rev-vdW-DF2 predicts that AlCl$_2$* → AlCl* + Cl* on Rh(111) at an AlCl precoverage of 9.9 nm⁻² (A = 1.01 nm²) (remark: this method puts whole depositions too far uphill; an adsorbed state may be short-lived; the layer rearranges into a higher form than its reference, and a lower one may exist) has an energy of reaction with all species adsorbed separately of 2.35 eV.
DFT (r2SCAN) gives cubic GaSb (space group F$\bar{4}$3m) (relaxed (111)[11$\bar{2}$] shear, constant hydrostatic P = 8 GPa, stress and strain measured from the pressurized state) a minimum phonon frequency over q-points commensurate with a small supercell at a shear strain of 17.5% (excluding acoustic modes at Γ, imaginary given as negative) of 1.03 THz.
PW6B95-D3(BJ)//ωB97X-D3(BJ) gives the gas-phase oxidative addition of Si$_2$H$_6$ to CoH(PF$_3$)$_3$ to form CoH(SiH$_3$)$_2$(PF$_3$)$_3$ (remark: the same calculation in ωB97M-V missed its lab check on transition metals' reaction enthalpies) an enthalpy of reaction at 298 K of -141.8 kJ/mol.
r2SCAN ΔSCF predicts that an O atom (neighbours Ga at 1.87 Å (which has 4 O), Ga at 2.00 Å (5 O), In at 2.11 Å (4 O), In at 2.56 Å (5 O)) in non-crystalline In-Ga oxide of metal composition In:Ga = 1:1 (quenched sample no. 5, free of defects) (remark: not checked against measurements; a learned potential made the glass) has an O 1s core-level binding energy shift relative to the O average in the defect-free film of 0.47 eV.